Computed values

With optB88-vdW, we obtain for the $\mathrm{Ni_{Al}}$ defect in Nb$_{2}$AlC MAX phase (1-in-8 replacement) a near-Fermi-level density of states (DOS, window half-width ≈ 0.4 eV) of 0.465 states/eV per atom.